DFT results

We ran PBEsol on HSE06 geometries on Ti on Al's site in wurtzite AlN (P63mc) (charge -1, spin 1, about C3v symmetry, nucleus: N with 3 Al at 1.84 Å and 1 Ti at 2.22 Å, 2.22 Å from the atom with the most spin) and found that its a_iso(¹⁴N) is -2.72 MHz, its ¹⁴N anisotropic hyperfine constant b (A∥ = a + 2b) is -0.40 MHz, its ¹⁴N NQCC is 0.04 MHz and its net spin within the atom's Voronoi cell is 0.054 electrons. When Si on B's site in h-BN (P63/mmc) (at the measured lattice, charge 0, spin 1/2, about C3v symmetry, nucleus: N with 3 B at 1.45 Å, 3.8 Å from the atom with the most spin, mean of 6 alike) is calculated with DD-PBE0 on HSE06 geometries, the a_iso(¹⁴N) is 0.73 MHz, the ¹⁴N anisotropic hyperfine constant b (A∥ = a + 2b) is 0.17 MHz, the ¹⁴N NQCC is -0.13 MHz and the net spin within the atom's Voronoi cell is 0.002 electrons.